Computed values

| crystal | system | functional | remark | result |
|---|---|---|---|---|
| *PF2O → *PFO + *F over Co(0001) | - | harmonic transition-state theory on rev-vdW-DF2 | this method missed its lab check on barriers | log10 of the forward rate coefficient in s⁻¹ at 200 °C 3.2; log10 of the forward rate coefficient in s⁻¹ at 300 °C 5.0; log10 of the forward rate coefficient in s⁻¹ at 400 °C 6.3; log₁₀(k_−1/s⁻¹), reverse step, per site with θ = 1 for each reacting adsorbate, T = 300 °C 7.2 |
| SiH2I2* → SiHI2* + H* step on Si-terminated CoSi2(111) at a CO precoverage of 3.6 nm⁻² | 1.12 nm² of surface per periodic cell | harmonic transition-state theory on rev-vdW-DF2 | this method missed its lab check on clean surfaces' barriers | log10 of the forward rate coefficient in s⁻¹ at 200 °C 6.3; log10 of the forward rate coefficient in s⁻¹ at 300 °C 7.4; log10 of the forward rate coefficient in s⁻¹ at 400 °C 8.1; log₁₀(k_−1/s⁻¹), reverse step, per site with θ = 1 for each reacting adsorbate, T = 300 °C 2.4; log₁₀ of the reaction probability per gas-surface collision at 300 °C, without blocking by the layer -4.7 |
| reaction Ru(cyclo[C(CH2)CHCHCHCH])(MeCp)* → Ru(MeCp)* + cyclo[C(CH2)CHCHCHCH]* on Ru(0001) | - | harmonic transition-state theory on optB88-vdW//rev-vdW-DF2 | the same calculation in rev-vdW-DF2 missed its lab check on barriers; an adsorbate's ring lies on the surface, and has nearly left its metal | log10 of the forward rate coefficient in s⁻¹ at 200 °C 13.0; log10 of the forward rate coefficient in s⁻¹ at 300 °C 13.1; log10 of the forward rate coefficient in s⁻¹ at 400 °C 13.1 |
| surface step Mo(PF3)6* → Mo(PF3)5* + PF3* on molybdenum/silicon-terminated tetragonal MoSi2(110) | - | harmonic transition-state theory on optB88-vdW//rev-vdW-DF2 | the same calculation in rev-vdW-DF2 missed its lab check on barriers; only an estimate, as no saddle converged | log10 of the forward rate coefficient in s⁻¹ at 200 °C 1.3; log10 of the forward rate coefficient in s⁻¹ at 300 °C 3.4; log10 of the forward rate coefficient in s⁻¹ at 400 °C 4.9; log₁₀(k_−1/s⁻¹), reverse step, per site with θ = 1 for each reacting adsorbate, T = 300 °C -8.6; log10 of the reactive sticking coefficient at 300 °C -7.7 |
| transfer of one chlorine atom from SiHCl3* to the surface, leaving SiHCl2*, on Co/Si-terminated CoSi(100) with Si preadsorbed at an areal density of 13.7 nm⁻² | 1.17 nm² of surface per periodic cell | harmonic transition-state theory on optB88-vdW//rev-vdW-DF2 | the same calculation in rev-vdW-DF2 missed its lab check on clean surfaces' barriers; the saddle is mainly another motion than the bond's breaking | log10 of the forward rate coefficient in s⁻¹ at 200 °C 5.6; log10 of the forward rate coefficient in s⁻¹ at 300 °C 6.8; log10 of the forward rate coefficient in s⁻¹ at 400 °C 7.6; log₁₀(k_−1/s⁻¹), reverse step, per site with θ = 1 for each reacting adsorbate, T = 300 °C -2.6; log10 of the reactive sticking coefficient at 300 °C -4.6 |
| the reaction Ir(acac)(CO)2* → Ir(CO)2* + acac* on Ir(111) precovered with 15.5 Zn per nm² | 1.61 nm² cell, acac: acetylacetonate | harmonic transition-state theory on r2SCAN+rVV10//rev-vdW-DF2 | the same calculation in rev-vdW-DF2 missed its lab check on clean surfaces' barriers; DFT didn't follow the whole path; may be too fast, as any rise to the separated fragments isn't counted | log10 of the forward rate coefficient in s⁻¹ at 200 °C 8.0; log10 of the forward rate coefficient in s⁻¹ at 300 °C 8.8; log10 of the forward rate coefficient in s⁻¹ at 400 °C 9.4; log10 of the reactive sticking coefficient at 300 °C -0.1 |
| CH2CHCC* → CHCHCC* + H* on Al/Ru-terminated RuAl(110) | - | harmonic transition-state theory on rev-vdW-DF2 | this method missed its lab check on barriers | log10 of the forward rate coefficient in s⁻¹ at 200 °C 11.9; log10 of the forward rate coefficient in s⁻¹ at 300 °C 12.1; log10 of the forward rate coefficient in s⁻¹ at 400 °C 12.3; log₁₀(k_−1/s⁻¹), reverse step, per site with θ = 1 for each reacting adsorbate, T = 300 °C 8.5 |
| reaction SiO* → O* + Si* on Si-terminated Mo3Si(110) precovered with 11.8 O per nm² | 1.35 nm² of surface per periodic cell | harmonic transition-state theory on RPBE//rev-vdW-DF2 | the surface itself rearranges; the layer rearranges into a higher form than its reference, and a lower one may exist; the layer has a lower arrangement that the search missed; the barrier may be too high, as the path starts above the reactants' lowest state; the saddle has no imaginary mode on a rigid slab | log10 of the forward rate coefficient in s⁻¹ at 200 °C -0.7; log10 of the forward rate coefficient in s⁻¹ at 300 °C 1.6; log10 of the forward rate coefficient in s⁻¹ at 400 °C 3.3 |